Calculated properties

a-InGaZnO4 obtained at a quenching rate of 270 K ps⁻¹, Zn atom (neighbours O at 1.91, 1.97, 1.97 and 2.11 Å; nearest metal Ga at 2.79 Å), defect-free, melt-quenched sample 5 by r2SCAN (remark: not checked against measurements; a learned potential made the glass) => initial-state Zn 1s core-level shift (CLS) from the mean Zn binding energy in the defect-free film -0.12 eV
amorphous indium-zinc oxide (1:3 In:Zn), Zn atom (with a share of the trapped electrons; neighbours O at 1.97, 1.99 and 2.14 Å; nearest metal Zn at 2.54 Å; 1.82 Å from the defect) at an O vacancy (charge 0; the missing O was bonded to 1 In and 3 Zn; nearest metals Zn at 1.4 Å, Zn at 1.8 Å, In at 2.0 Å, Zn at 2.5 Å and Zn at 3.1 Å) by r2SCAN (remark: not checked against measurements; a learned potential made the glass; the structure isn't a minimum in HSE06; with the core hole its sign may differ) => initial-state Zn 1s core-level shift (CLS) from the mean Zn binding energy in the defect-free film 0.99 eV, initial-state chemical shift of the Zn 1s XPS binding energy from the same atom's defect-free value 0.70 eV
amorphous 1:3:6 indium-gallium-zinc oxide, Zn atom (bonded to 4 O; 3.79 Å from the defect) at interstitial H (charge -1; as a hydroxyl; nearest metals Zn at 2.3 Å, Zn at 2.4 Å, Ga at 2.4 Å, Zn at 2.7 Å and Zn at 2.9 Å) by r2SCAN (remark: not checked against measurements; a learned potential made the glass; metals trap two of the electrons, and in HSE06 such forms are almost never as stable as charge +1; without the cell's charged background, about 0.2 eV higher per unit of positive charge; with the core hole its sign may differ) => initial-state Zn 1s core-level shift (CLS) from the mean Zn binding energy in the defect-free film 0.08 eV, initial-state chemical shift of the Zn 1s XPS binding energy from the same atom's defect-free value -0.01 eV